With GGA-PBE, we obtain for CdIn2GeO6 (space group P-6m2, hexagonal) (at 15 GPa) (remark: doubtful) a shortest bond length from Ge to its first coordination sphere of 1.767 angstrom.
With r2SCAN meta-GGA, we obtain for SnGeSe4 (space group P-3m1, trigonal) (biaxial ε_∥ = +2%, (0001) plane) (remark: doubtful: the gap is so narrow that the bands may be crossed or inverted) a calculated min. direct gap of 0.636 eV.
Calculations on NaLiO8Cl2 (space group Amm2, orthorhombic) (biaxial ε_∥ = -1.2%, (100) plane) with PBE+D3 yield a calculated min. direct gap of 5.729 eV.
With RPBE, we obtain for wurtzite LiCl ([0001] axis strained uniaxially by +1.6%) a strain energy of 0.450 meV per atom and a stress along the uniaxial loading direction (positive for tension) of 0.395 GPa.
With DFT-LDA, we obtain for layered Li2MnO3 (+1.6% uniaxial deformation along [010], cell otherwise fixed) a mean nearest-neighbour distance of 1.921 angstrom, a shortest bond length from O to its first coordination sphere of 1.878 angstrom and a longest O–X distance (X = first-shell neighbor) of 2.117 angstrom.
With GGA-PBEsol, we obtain for Sr2HfNbO6 (space group P4/mmm, tetragonal) a density of electronic states g(E) within roughly 0.2 eV on either side of the Fermi level of 0.238 states/eV per atom.
Calculations on MgCdTe2 (space group I-42d) with GGA-PBEsol yield a ρ of 4.822 g/cm^3, a mean nearest-neighbour distance of 2.792 angstrom, a unit-cell parameter a of 6.457 angstrom, a cell length c of 12.95 angstrom and a d_min(Cd–any atom) of 2.811 angstrom.
With DFT-LDA, we obtain for orthorhombic CrB a density of electronic states g(E) within roughly 0.2 eV on either side of the Fermi level of 0.678 states/eV per atom and a ⟨v_F⟩ of 3.349 10⁵ m/s.
Calculations on Sr2TiPbO6 (space group Amm2) (at 6 GPa) with MACE-MPA-0 (machine-learned potential) yield a volume per atom of 13.6 Å³ per atom.
Calculations on Cu5FBr4 (space group I4/mmm, tetragonal) with GFN1-xTB (tight binding) (remark: without LO-TO splitting) yield a highest phonon wavenumber at q = 0 (without LO–TO splitting) of 195 cm⁻¹.
With GGA-PBE, we obtain for LaNdH6 (space group R-3m, rhombohedral) a formation enthalpy of -0.58 eV/atom.
With GGA-PBE, we obtain for a 2D form of GeSc2Te4 a CBM depth below vacuum of 4.48 eV.
Calculations on BaSr2Zr3O9 (space group P-3m1, trigonal) with rigid-ion Morse (force field) yield a volume per atom of 14.5 Å³ per atom.
Calculations on FeZnTe2 (space group P-4m2, tetragonal) with WC (remark: doubtful) yield a density of electronic states g(E) within roughly 0.4 eV on either side of the Fermi level of 0.686 states/eV per atom.
With MACE-MPA-0 (machine-learned potential), we obtain for CoFe3B4 (space group Pm, monoclinic) (biaxial ε_∥ = -2.4%, (010) plane) a strain energy of 9.737 meV per atom and an avg. in-plane stress (+ = tension) of -8.883 GPa.
Calculations on VHf2NbO8 (space group I-4, tetragonal) (lattice fixed to that of AlHf2NbO8) with GGA-PBEsol yield a maximum spin magnetic moment on a single atom of 1.354 μ_B.